According to r2SCAN+rVV10, averaged at 300 K, ScSeI (Pmmn) has a ⟨mh*⟩ of 0.471 m0. At the r²SCAN level, Ni2ZrSb (P63/mmc) shows a D_calc of 8.68 g cm⁻³, an energy relative to competing phases of 29 meV per atom, a cohesion energy of 4.97 eV per atom and a DOS(EF) of 0.71 per eV per atom.